Simulation summary

* Si3Ge7 [R3m], +2% biaxial strain in the (0001) plane, other dimensions held: PBEsol (remark: without LO-TO splitting) ω_max(Γ) 439 cm⁻¹
* Y2Zn2Al4SiGe [Amm2]: r2SCAN DOS within ~0.2 eV of E_F 0.452 states/eV per atom
* ZnCd5SSe5 [#146]: HSE12s volume 27 A^3/atom
* YCu2Si2 [I4/mmm]: LDA DOS within ~0.2 eV of E_F 0.234 states/eV per atom
* CaCu2Te2 [P-3m1]: HSE06 theoretical direct band gap 2.197 eV
* GaTi2Ge3 [#38], +0.8% biaxial strain parallel to (001): HSEsol (remark: doubtful: the k-mesh, or the interpolation on it, may be too coarse) DOS within ~0.2 eV of E_F 0.242 states/eV per atom
* InSc2YN4 [#99], +0.75% biaxial strain parallel to (001): r2SCAN volume 13 A^3/atom
* ZrTiHf2O8 [C222]: LDA (remark: doubtful: it includes the strain energy of another functional's geometry) enthalpy of formation -3.8 eV/atom
* WVNb [#164], under +5.4% shear between [0001] and [1-100]: r2SCAN (remark: without LO-TO splitting) ω_max(Γ) 276 cm⁻¹
* IrLaSiO [#129]: LDA enthalpy of formation -2.0 eV/atom
* Cd2OSe [#43]: r2SCAN50 theoretical direct band gap 3.264 eV
* ScInAlN3 [P3m1], -0.75% uniaxial strain along [1-100]: TPSS total energy per atom referenced to zero strain 0.695 meV/atom, σ_uniaxial (tensile > 0) -2.438 GPa
* BeZn3S4 [I-42m]: PBEsol hole conductivity effective mass (directional harmonic mean) 0.419 mₑ, arithmetic mean of the Voigt and Reuss shear moduli 40.44 GPa, isotropic Young's modulus in the Voigt–Reuss–Hill (VRH) scheme 104.4 GPa, C11 118.0 GPa, C12 65.89 GPa
* CuPt5 [#189]: PBEsol C33 374.3 GPa, C44 44.63 GPa, Drude ħω_p (rms average over x, y and z) 5.091 eV, free-carrier plasma energy in the ab plane 5.416 eV, intraband plasma frequency ω_p (E ∥ c) 4.368 eV, direction-averaged ρλ 6.378 10⁻¹⁶ Ω m²
* Cd3Se2Te [#156], +1.5% biaxial strain parallel to (0001): HSE06 lattice constant a 4.511 Å, unit-cell edge length c 21.52 Å, density 5.455 g cm⁻³, avg. NN distance r_NN 2.699 Å, shortest Cd–neighbor distance in the first coordination shell 2.665 Å, d_max from Cd to its first coordination shell 2.851 Å
* Mo3TaTi2 [#99]: PET-OMat-S (machine-learned potential) C44 5.54 GPa, Poisson's ratio (Voigt–Reuss–Hill average) 0.435
* Cu2LiSbS4 [#121]: PBEsol (remark: without LO-TO splitting) ω_max(Γ) 395 cm⁻¹
* Pt4Pd4ZnAg [C2/m]: PET-MAD-S 1.6 (machine-learned potential) volume 15 A^3/atom
* Mg3BN3 [P63/mmc], -0.75% biaxial strain in the (0001) plane: MS1 total energy per atom referenced to zero strain 1.210 meV/atom, average in-plane stress (tensile positive) -1.762 GPa
* Ga2InAsSb2 [#119]: HSE06 (remark: doubtful: it includes the strain energy of another functional's geometry) enthalpy of formation -0.3 eV/atom
* Ba2CN2BrCl [#8]: PBEsol average high-frequency dielectric constant 3.374, long-wavelength refractive index n_∞ averaged over polarisation directions 1.837
* ZnSn2PbS4 [#8]: r2SCAN (remark: doubtful) m_e* 0.41 mₑ
* Ag3Li2NaC6 [#155]: PBEsol hole conductivity effective mass (directional harmonic mean) 1.334 mₑ, arithmetic mean of the Voigt and Reuss shear moduli 15.90 GPa, isotropic Young's modulus in the Voigt–Reuss–Hill (VRH) scheme 41.62 GPa, highest Gamma-point phonon wavenumber of the calculated cell 1979 cm⁻¹, LiAgC2–NaAgC2 mixing energy (P-6m2 endmembers as reference) 1.557 meV/atom, Poisson's ratio (Voigt–Reuss–Hill average) 0.309
* NbTlO4 [#13]: SevenNet-0+D3(BJ) (machine-learned potential) volume 13 A^3/atom
* PtIrCa2N2 [#47]: r2SCAN theoretical energy gap 0.0 eV
* Sr2CdPSb [Cmc21], on the lattice of Sr2CdAsSb: r2SCAN theoretical direct band gap 0.723 eV
* Ga2Al2PN3 [P3m1]: HSE06 theoretical energy gap 0.0 eV
* SnCoSb [#216]: SCAN enthalpy of formation 0.0 eV/atom
* A15 Cr3Si, biaxially strained by -3.6% in the (001) plane, cell otherwise fixed: PBEsol frequency of the lowest Γ-point optical mode (negative values denote imaginary frequencies) 237.4 cm⁻¹
* BiLaK2Te4 [#10]: vdW-DF2 (remark: doubtful: it includes the strain energy of another functional's geometry) enthalpy of formation -1.1 eV/atom
* perovskite KZnF3 [Pm-3m], at 5 GPa: TPSS theoretical energy gap 4.1 eV
* AlCuNi [#63]: PBEsol DOS within ~0.2 eV of E_F 0.289 states/eV per atom